According to PET-MAD-S 1.6 (machine-learned potential), PbSn5SeS5 [P1] has a B_0 of 27 GPa.
According to PBEsol, BaMg6Ag2 [P4/mmm] has a B_0 of 39 GPa.
According to PBEsol, MnRuIrGe [F-43m] has a B_0 of 255 GPa.
According to PBEsol, YNp3H8 [Pm-3m] has a B_0 of 84 GPa.
According to r2SCAN, LaAu3 [P63/mmc] has a B_0 of 86 GPa.
According to PBEsol, Mg2HgZn2Se5 [I-4m2] has a B_0 of 55 GPa.
According to PET-OMAD-S (machine-learned potential), BaYAg2 [P4/mmm] has a B_0 of 41 GPa.
At the PET-OMat-S (machine-learned potential) level, Sr3CaAu2P2 [Cm] shows a B_0 of 31 GPa.
At the vdW-DF2 level, Na2LaYTe2S2 [P2/m] shows a B_0 of 30 GPa.
According to MACE-MPA-0 (machine-learned potential), La6Li6BiSb7 [R3] has a B_0 of 38 GPa.
At the PET-OMat-S (machine-learned potential) level, HfTiNbMn3 [I4/mmm] shows a B_0 of 162 GPa.
At the r2SCAN level, Sc2BiSbS4 [C2] shows a B_0 of 64 GPa.
According to PET-OMat-S (machine-learned potential), Ti5In6 [Immm] has a B_0 of 83 GPa.
According to PET-MAD-S 1.6 (machine-learned potential), MgPd3Cu2 [P-3m1] has a B_0 of 124 GPa.
According to MACE-MPA-0+D3(BJ) (machine-learned potential), Mg2Zn3S4Se [Imm2] has a B_0 of 67 GPa.
At the PET-MAD-S 1.6+D3(BJ) (machine-learned potential) level, Cs2NaLiGe2F12 [C2] shows a B_0 of 28 GPa.
According to SevenNet-l3i5 (machine-learned potential), Fe7InN2 [Fm-3m] has a B_0 of 258 GPa.
At the MACE-MPA-0 (machine-learned potential) level, V12Ga2NiPd [Fm-3] shows a B_0 of 130 GPa.
According to PBEsol, Na5HCl4 [R-3m] has a B_0 of 24 GPa.
At the PET-MAD-S 1.6 (machine-learned potential) level, Mo2GaB [P6_3/mmc] shows a B_0 of 177 GPa.
According to MEAM (force field), CoPt5 [P-62m] has a B_0 of 266 GPa.
At the PBEsol level, Ti8Al2CN5 [P-3m1] shows a B_0 of 208 GPa.
According to MACE-MPA-0 (machine-learned potential), TaNbP4 [P-1] has a B_0 of 158 GPa.
According to r2SCAN, SrCaSeS3 [Aem2] has a B_0 of 54 GPa.